bare bixbyite In2O3(111), reaction InCl3* + PMe3(g) → InCl3(PMe3)* at a top In atom (originally bonded to 5 O), 1.78 nm² cell / RPBE//r2SCAN+rVV10 (remark: not checked against measurements; a state may be metastable; the last uptake includes an O atom's return to its site) / reaction energy of ligand uptake -0.84 eV
a-In-Ga-O (cation ratio In:Ga = 3:1), O atom (bonded to 3 In and 1 Ga at 1.86 to 2.38 Å), pristine, quenched model 3 / DFT (r2SCAN) (remark: such values missed their lab check; a learned potential made the glass) / nuclear quadrupole coupling constant C_Q of ¹⁷O 2.02 MHz / η (EFG) 0.55
a-InGaZnO₄, O atom (of a hydroxyl; neighbours In at 2.18 Å (which has 5 O), In at 2.23 Å (6 O), In at 2.52 Å (6 O); H at 0.970 Å; 0.97 Å from the defect) at interstitial H (charge +1; as a hydroxyl; nearest metals In at 2.6 Å, In at 2.6 Å, In at 2.8 Å, Ga at 3.3 Å and In at 3.3 Å) / HSE06 on r2SCAN geometries (remark: such values missed their lab check; a learned potential made the glass) / nuclear quadrupole coupling constant C_Q of ¹⁷O -6.51 MHz / η (EFG) 0.75
single Mo adatom on uncoated NiAl(110), not reacted with the substrate / r2SCAN+rVV10 (remark: this method missed its lab check) / atomic binding energy to the surface, referenced to the atom in vacuum (positive if bound) 2.83 eV
sapphire (Al₂O₃), Se dopant on an O site, spin magnetic moments of 1 and 0 μB in charge states +3 and +2, respectively, metastable in charge state +3 / DD-r2SCAN (remark: one charge is never the lowest (negative U)) / configuration coordinate displacement ΔQ for the +3/+2 transition 2.59 amu^½ Å / maximum atomic displacement between charge states +3 and +2 0.21 Å
MgSiO₃ (amorphous), reaction Mg-O + H2O → Mg-OH + H-O of one molecule with one Mg-O bond, at one 3.04 Å bond picked as typical, with the attacked Mg bonded to 5 O, and the leaving O to 2 Si at angles of 77° and 149° to the bond / PBE0-D3(BJ) on r2SCAN+rVV10 geometries (remark: the same calculation in r2SCAN+rVV10 missed its lab check on reaction energies; a learned potential made the glass; other bonds change too; the search is unsure in glasses with a metal; the attacked bond doesn't fully break; counted from a lower form of the glass) / reaction energy ΔE referenced to the isolated molecule and the bare glass, negative if favorable 0.87 eV
substitutional F on the O site in amorphous Ga-Zn-O (Ga:Zn = 5:1), at an O position whose bonds measured 1.80 and 1.83 Å to Ga and 2.03 Å to Zn before the defect was introduced / DFT (r2SCAN) (remark: a learned potential made the glass; not checked against measurements; one site in one model) / V_O filling energy per ½F₂ (charge 0 vacant, +1 occupied, ε_F at the CBM, negative if energy is released) -3.66 eV / V_O filling energy per ½F₂ (charge +2 vacant, +1 occupied, ε_F at the CBM, negative if energy is released) -5.03 eV
c-Si, substitutional O dopant, lowest formation energy configuration for each q / DFT (r2SCAN) / lowest principal elastic dipole moment at charge 0 (positive sign: defect expands the lattice) -14.2 eV / P_2 (q = 0), elastic dipole tensor eigenvalue with P_1 ≤ P_2 ≤ P_3 (positive for expansion) -13.4 eV / elastic dipole tensor, max. principal value (q = 0, > 0 for expansion) 3.6 eV